DFT results

Calculations on the initial uptake of MoCl5 with no inhibitor on clean Ir(111) vs. amorphous SiO2 with 4.1 OH/nm² (precursor pressure of 10 Pa) with transition-state theory on r²SCAN+rVV10 (no better than guessing on published processes) (remark: this method missed its lab check on sticking probabilities; first steps on ideal surfaces, not a film's selectivity; one patch of a glass that a learned potential made; the slab has a lower form; this approach missed its lab check on selectivity; uptake on Ir(111) may be too high; uptake on SiO2 may be too low) yield a log10 of the uptake selectivity for Ir(111) over SiO2 (ratio of rates) at 250 °C of 1.0, a log10 of the uptake selectivity for Ir(111) over SiO2 (ratio of rates) at 400 °C of 1.8 and a log10 of the uptake selectivity for Ir(111) over SiO2 (ratio of rates) at 550 °C of 2.2.